- oxygen vacancy in low-density amorphous InGaZnO4 (4.75 g/cm³), 168-atom sample no. 2: DD-PBE0 (remark: a learned potential made the glass; not checked against measurements; the highest saddle's energy is only estimated) long-range migration barrier from the lowest-energy site, charge state +2 2.01 eV